Simulation summary

Ga₄AlBAs₄Sb₂ in Cm; BEEF-vdW; excess enthalpy over a mechanical mixture of Imm2 Ga₂BAs₂Sb and Imm2 Ga₂AlAs₂Sb: 16.16 meV atom⁻¹